With LC-ωPBE-D3(BJ)/SMD//B3LYP-D4, we obtain for Ge–Si bond cleavage in GeH2F-SiH3 (a cluster model of SiGe) by HF2⁻ in aqueous solution (explicit solvation by 3 further H2O, 1 mol dm⁻³ etchant, by an associative mechanism) (remark: this method missed its lab check; in ωB97M-V/SMD it lies below a neighboring minimum, so is no barrier from that side) a Gibbs free energy at 25 °C of the 3rd activated complex (Ge-F bond making plus 2 hydrogen transfers) minus that of the isolated reactants of 161.4 kJ/mol. With PBE0-D3(BJ)/SMD//B3LYP-D4, we obtain for HO2⁻ cleavage of the Si–N bond in Si(NH2)F2–N(SiH3)2 (Si3N4 cluster model) in aqueous solution, without O–O bond scission (explicit solvation by 3 further H2O, 1 mol dm⁻³ etchant, by an associative mechanism) (remark: this method missed its lab check; the vibrations don't confirm a saddle) a ΔG(TS3, Si–O formation) vs. separated reactants at 25 °C of 9.8 kJ/mol. Calculations on the HF2⁻ + NH4⁺ cleavage of SiF3-H at its Si-H bond in water (reactants plus 3 explicit H2O, preformed etchant complex conc. 1 M, associative mechanism) with PBE0-D3(BJ)/SMD//B3LYP-D4 (remark: this method missed its lab check; in ωB97M-V/SMD it lies below a neighboring minimum, so is no barrier from that side) yield a relative Gibbs energy of TS3 (Si-O scission and H transfer, 25 °C, separated reactants = 0) of -0.4 kJ/mol. With ωB97M-V/SMD//B3LYP-D4, we obtain for Si–H bond cleavage in Si(OH)3-H by NH2O⁻ in aqueous solution (explicit solvation by 3 further H2O, 1 mol dm⁻³ etchant, by an associative mechanism) (remark: this method missed its lab check; in ωB97M-V/SMD it lies below a neighboring minimum, so is no barrier from that side) a free energy of the H-transfer transition state TS3 relative to the isolated reactants at 25 °C of 10.6 kJ/mol.